Simulation summary

r²SCAN+rVV10 gives the band of the rock of SiH3 bonded to Si (2 modes per cell) at the reacting site after the step Si2H6(g) → Si2H5* + H* (at neighbouring atoms of two dimers in one row (bare Si and bare Ge)) on clean Si(001)-2×1 (2.4 nm² cell) (remark: not checked against measurements; the product may have lower forms) an IR intensity per cell with the field normal to the surface of 6.9 km/mol.